DFT results

PBE0-D3(BJ)//ωB97X-D3(BJ) gives the gas-phase ion-pair formation e⁻ + TeMe(SH) → Te(SH)⁻ + CH3⁺ + e⁻ (remark: not checked against measurements) a thermochemical reaction threshold ΔE(0 K) of 10.19 eV.

transition-state theory on HSE06-D3(BJ)//r²SCAN+rVV10 predicts that the reaction [C4H9O3P]H* + HfCl4 → [C4H9O3P]HfCl3* + HCl at a full inhibitor layer of butylphosphonic acid (bound by BuPO3H2 + OH* → PC4H10O3* + H2O; 4.7 per nm²), less one molecule per cell, on a-Ta<sub>2</sub>O<sub>5</sub> with an OH site density of 4.7 sites/nm² (in-plane cell area 1.27 nm², pressure of the gas 10 Pa) (remark: not checked against measurements; from a constrained structure, not a true saddle; one patch of a glass that a learned potential made; the products lie above the transition state; the reference layer relaxed to a lower form; the slab has a lower form; with estimated vibrations) has an Arrhenius E<sub>a</sub> of the reaction from the adsorbed state at 250 °C of 0.61 eV, a log10[k(250 °C)/s⁻¹] for the adsorbed precursor state reacting of 7.3 and a base-10 logarithm of the reactive sticking coefficient, 250 °C of 0.0.

r²SCAN gives a Zn atom (bonded to 5 O; to 6 O without the defect; 2.35 Å from the defect) at an O vacancy (charge +2; the missing O was bonded to 1 In, 2 Ga and 1 Zn; nearest metals In at 2.3 Å, Zn at 2.3 Å, Ga at 2.4 Å, Ga at 2.7 Å and Ga at 2.9 Å) in InGaZnO<sub>4</sub> (amorphous) (remark: not checked against measurements; a learned potential made the glass; includes a lasting rearrangement of the glass; without the cell's charged background, about 0.2 eV higher per unit of positive charge; with the core hole its sign may differ) an initial-state Zn 1s core-level shift (CLS) from the mean Zn binding energy in the defect-free film of -0.27 eV and a Zn 1s binding energy shift without final-state effects, relative to the same atom in the absence of the defect of -0.07 eV.

r²SCAN+rVV10 gives Ir/Ir(111), single adatom at an A-type step with alternating Ir and In edge atoms (remark: this method missed its lab check on metal adatoms; the adatom is metastable, as it's lower once it enters or rearranges the surface; the added element's arrangement is assumed) an adsorption energy at the step foot, relative to the free atom (negative = bound) of -6.916 eV.